{"formula": "the reaction SiBr3N(CH3)2* → SiBr2N(CH3)2* + Br* on Si-terminated C54-TiSi2(111)", "xc": "harmonic transition-state theory on optB88-vdW//rev-vdW-DF2", "remark": "the same calculation in rev-vdW-DF2 missed its lab check on barriers", "log10 of the forward rate constant in s⁻¹ (200 °C)": 6.7, "log10 of the forward rate constant in s⁻¹ (300 °C)": 7.7, "log10 of the forward rate constant in s⁻¹ (400 °C)": 8.5, "log10 of the backward rate constant in s⁻¹ (300 °C, per site at unit coverages)": -0.7, "log10 of the reaction probability per collision from the gas (300 °C)": -3.5}
{"formula": "aqueous [Ru(NO3)(OH)(H2O)4]⁺", "case": "octahedral, doublet, ligand bound by 1 O; ligand, in any protonation state: nitrate", "xc": "ωB97M-V/SMD//B3LYP-D4 with no outer waters", "remark": "a structure keeps a stray imaginary mode", "HOMO energy [eV]": -9.614, "LUMO energy (may be a diffuse state) [eV]": -0.890, "continuum solvation energy [kJ/mol]": -407.9, "dipole moment (about the center of mass) [D]": 12.63}
{"formula": "Re in bcc Mo at the Σ = 3 symmetric tilt boundary, GB plane (112), rotation axis [1-10]", "case": "one solute atom per 0.73 nm²", "xc": "DFT (r2SCAN)", "remark": "this method missed its lab check", "segregation energy from a substitutional site in bulk Mo (negative if bound) (most stable site) [eV]": -0.15}
{"formula": "the aqueous cleavage of the Si-Si bond of Si(SiH3)(PH2)(OH)-SiH3 (a cluster model of silicon with phosphorus) by OH⁻", "case": "3 further explicit waters, etchant at 1 mol/L, associative path", "xc": "DLPNO-CCSD(T)/CBS//B3LYP-D4 plus ωB97M-V/SMD solvation", "remark": "this method missed its lab check; the change with temperature is unreliable", "log10 of the Eyring rate per bond in s⁻¹ (80 °C, 1 mol/L of etchant)": 2.3}
{"formula": "wurtzite AlN with Mg on 16.7% of the cation sites and Si on 16.7% of the cation sites", "case": "(0001) film at +2% biaxial strain, one quasi-random Al32Mg8Si8N48 cell", "xc": "r2SCAN+rVV10", "effective coordination number of Al": 3.9, "mean bond length of Al [Å]": 1.901, "effective coordination number of Mg": 3.9, "mean bond length of Mg [Å]": 2.054, "effective coordination number of Si": 3.9, "mean bond length of Si [Å]": 1.781}
{"formula": "a-SiO2 with a surface OH coverage of 4.1 per nm²", "case": "reaction O-H* + Hf(OiPr)4 → O-Hf(OiPr)3* + iPrOH (Hf(OiPr)4 = tetraisopropoxohafnium) at a full inhibitor layer of acetic acid (bound by AcOH + OH* → C2H3O2* + H2O; 3.4 per nm²), 1.45 nm² cell, gas at 10 Pa", "xc": "transition-state theory on rev-vdW-DF2//r2SCAN+rVV10", "remark": "not checked against measurements; from a constrained structure, not a true saddle; one patch of a glass that a learned potential made; the separated products may be too high; the slab has a lower form; the true top may be higher; with estimated vibrations", "log10 of the net rate per site in s⁻¹, ignoring competing reactions (150 °C)": 0.2, "log10 of the net rate per site in s⁻¹, ignoring competing reactions (250 °C)": -0.8, "log10 of the net rate per site in s⁻¹, ignoring competing reactions (350 °C)": -1.5}
{"formula": "monoclinic HfO2", "sg": "P2_1/c, No. 14", "case": "defect pair of the oxygen vacancy and tin on the hafnium site, on the O site with 3 Hf neighbours at a mean 2.08 Å, net spin 0 μB at charge +2 and 1 μB at charge +1, in a metastable form at charge +2", "xc": "DFT (r2SCAN)", "remark": "one charge is never the lowest (negative U); the host also self-traps holes; such energies were too low in their lab check", "vertical emission energy if radiative (hole capture at charge +1) [eV]": 0.98, "vertical photoionization energy (hole release from charge +2) [eV]": 3.71}
{"formula": "(0001) surface of wurtzite CoO bearing 5.7 bridging OH groups per square nanometre, representing cobalt native oxide", "case": "reaction O-H* + Ru(tmm)(CO)3 → O-Ru(CO)3(tmm·H)* (Ru(tmm)(CO)3 = tricarbonyl(trimethylenemethane)ruthenium) at a full inhibitor layer of acetylacetone (enol) (bound by Hacac + OH* → C5H7O2* + H2O; 2.8 per nm²), less one molecule per cell,, 1.40 nm² cell", "xc": "r2SCAN+rVV10", "remark": "not checked against measurements; from a constrained structure, not a true saddle; the true top may be higher", "transition-state energy (relative to the separated reactants) [eV]": 0.95, "activation barrier (from the adsorbed state) [eV]": 1.65, "shift of the transition-state energy by the inhibitor (inhibited less uninhibited surface, each at its best site) [eV]": 0.75}